Calculated properties

According to DFT (LDA), Tl4Cl3Br (#47) has a calculated minimum direct energy gap of 1.310 eV.
At the DFT-PBEsol level, In3AlN4 (Pm) shows an effective mass of electrons of 0.07 m_0.